r2SCAN + T-matrix predicts that a H<sub>Se</sub> center in zinc selenide (ZnSe) (q = +1, H displaced from the lattice site after relaxation) (remark: not checked against measurements; the defect's scattering is probably a little low; a charged defect's resonance can depend on the cell's size) has a lowest resonant phonon-scattering frequency (sharp or broad, from the scattering phase shifts) of 2.3 THz.

PBEsol (partly with r2SCAN force constants) + T-matrix gives a F<sub>As</sub> center in aluminum arsenide (AlAs) (q = +2, F displaced from the lattice site after relaxation) (remark: not checked against measurements; the defect's scattering is probably a little low; a charged defect's resonance can depend on the cell's size) a lowest resonant phonon-scattering frequency (sharp or broad, from the scattering phase shifts) of 4.0 THz.

PBEsol (partly with r2SCAN force constants) + T-matrix gives a Fe<sub>i</sub> center in silicon (Si) (charge state 0, 2 unpaired spins) (remark: not checked against measurements; leaves out scattering by the defect's spin or reorientation; from a small supercell, whose images affect the defect strongly) a lowest resonant phonon-scattering frequency (sharp or broad, from the scattering phase shifts) of 5.3 THz.

r2SCAN + T-matrix gives Be on Ga's site in zinc-blende GaAs (F-43m) (charge -1) (remark: not checked against measurements; the defect's scattering is probably a little low; a charged defect's resonance can depend on the cell's size) a lowest resonant phonon-scattering frequency (sharp or broad, from the scattering phase shifts) of 3.6 THz.